crystal & symmetry & method & ratio of bulk to shear moduli (K/G) & longitudinal sound velocity vL [km s⁻¹] & transverse sound velocity [km s⁻¹] & mean sound speed [km s⁻¹] & Debye temperature TD [K] & minimum lattice thermal conductivity κ_min [W m-1 K-1] \\
\hline
KDyC2O6 & C2/c & r2SCAN & 2.30 & 4.94 & 2.59 & 2.90 & 367 & 1.0 \\